Computed values

Ge3C (P2/m), neutral C vacancy, 32-atom cell, Ge-rich | SevenNet-l3i5 (machine-learned potential) (remark: doubtful: it relaxed to a cell whose proportions differ from the given one's by over 8%) | defect formation energy 0.3 eV
CrTiHfN3 (Imm2), neutral chromium vacancy defect (Vac_Cr), supercell size: 30 atoms, reference: pure elements | r2SCAN+rVV10 (remark: doubtful: it includes the strain energy of another functional's geometry) | defect formation energy 0.4 eV
GeSi3 (R-3m), neutral Si vacancy (next to 4 Si), 32-atom cell, Ge-rich | MACE-MPA-0 (machine-learned potential) | defect formation energy 2.7 eV
In2AlSb3 (P3m1), neutral aluminum self-interstitial (Al_i), supercell size: 36 atoms, reference: pure elements | DFT-PBE (remark: doubtful) | defect formation energy 1.6 eV
Sn3S2Se4 (P3m1), neutral tin vacancy defect (Vac_Sn) (site 3 of 3), supercell size: 36 atoms, reference: pure elements | PET-OMat-S+D3(BJ) (machine-learned potential) | defect formation energy 3.1 eV
Sc3InN4 (I4/mmm), neutral Sc vacancy (site 1 of 2), 32-atom cell, from the pure elements | MACE-MPA-0 (machine-learned potential) | defect formation energy 7.6 eV
InGaPSb (P3m1), neutral phosphorus vacancy defect (Vac_P), supercell size: 36 atoms, reference: pure elements | MACE-MPA-0 (machine-learned potential) | defect formation energy 0.9 eV
Ta2Si (I4/mcm), neutral hydrogen interstitial (H_i), Ta-rich case, periodic cell with 24 atoms | DFT-PBE (remark: doubtful: it includes the strain energy of another functional's geometry) | defect formation energy 0.1 eV